When a primary knock-on gallium atom in InGaAs2 (near-[111] kick (about 3° off) in CuAu-ordered zinc blende, 144-atom cell, T = 0 K, struck atom bonded to 4 As, 5° from the nearest bond, line passing 0.2 Å from the As atom 2.5 Å ahead) is calculated with r2SCAN molecular dynamics, the maximum PKA displacement at a recoil energy of 15.7 eV is 1.07 Å and the maximum PKA displacement at a recoil energy of 17.2 eV is 1.10 Å. When a primary knock-on tungsten atom in tungsten(IV) sulfide (WS2) (2H stacking, 6 S nearest neighbours, 0 K, 150-atom cell with r2SCAN+rVV10 lattice parameters, initial velocity roughly 3° from [10-10], at 65° to a bond, line of flight passing 1.4 Å from the W atom 2.8 Å ahead) is calculated with r2SCAN molecular dynamics, the maximum PKA displacement at a recoil energy of 32.6 eV is 2.57 Å, the maximum PKA displacement at a recoil energy of 35.7 eV is 3.00 Å, the maximum PKA displacement at a recoil energy of 42.8 eV is 3.06 Å, the maximum PKA displacement at a recoil energy of 51.4 eV is 3.52 Å, the maximum PKA displacement at a recoil energy of 61.6 eV is 3.84 Å and the maximum PKA displacement at a recoil energy of 74 eV is 4.08 Å. When a primary knock-on tungsten atom in tungsten(IV) selenide (WSe2) (2H phase, Se coordination 6, 150 atoms, 0 K, r2SCAN+rVV10 a and c, Miller-Bravais recoil direction [0.69 0.31 -1 -0.51], 31° from the nearest bond, impact parameter 1.3 Å relative to the Se atom 2.2 Å ahead) is calculated with r2SCAN molecular dynamics, the maximum PKA displacement at a recoil energy of 27.1 eV is 4.21 Å and the maximum PKA displacement at a recoil energy of 29.7 eV is 4.36 Å. When a primary knock-on antimony atom in aluminium antimonide (AlSb) [No. 216] (144-atom simulation box at 0 K, 4 bonded Al neighbours, impulse along [-0.08 -1 -0.75] at 33° to the direction towards one of them, Sb atom 4.3 Å forward along the recoil axis and 0.7 Å off it) is calculated with r2SCAN molecular dynamics, the maximum PKA displacement at a recoil energy of 6.91 eV is 1.93 Å, the maximum PKA displacement at a recoil energy of 8.29 eV is 2.16 Å, the maximum PKA displacement at a recoil energy of 9.95 eV is 2.35 Å, the maximum PKA displacement at a recoil energy of 11.9 eV is 2.54 Å, the maximum PKA displacement at a recoil energy of 14.3 eV is 2.77 Å and the maximum PKA displacement at a recoil energy of 17.2 eV is 3.01 Å. We ran r2SCAN molecular dynamics on a primary knock-on silicon atom in disilicon dinitride oxide (Si2N2O) (sinoite-type lattice with c < b < a, bonded to 3 N, 1 O, 200-atom cell at 0 K, recoil roughly 3° from anti-parallel to one bond, 68° from a bond to a neighbour, 81° from c, its line 1.6 Å off the N atom 0.7 Å ahead) and found that its maximum PKA displacement at a recoil energy of 11.9 eV is 1.97 Å, its maximum PKA displacement at a recoil energy of 14.3 eV is 2.21 Å, its maximum PKA displacement at a recoil energy of 17.2 eV is 2.53 Å, its maximum PKA displacement at a recoil energy of 18.8 eV is 2.73 Å, its maximum PKA displacement at a recoil energy of 20.6 eV is 3.04 Å and its maximum PKA displacement at a recoil energy of 22.6 eV is 3.47 Å.